| compound | system | functional | Sn–Ge interatomic distance [Å] | minimum Sn–Cl distance between central atom and ligand [Å] | maximum centre-to-ligand Sn–Cl distance [Å] | min ∠Cl-Sn-Cl [°] | max. bond angle Cl-Sn-Cl [°] | smallest ∠(Cl–Sn–Ge) [°] |
|---|---|---|---|---|---|---|---|---|
| gaseous Sn(GeH3)Cl3⁻ | doublet, anion of: trichloro(germyl)tin | ωB97X-D3(BJ) | 2.595 | 2.400 | 2.529 | 100 | 155 | 96 |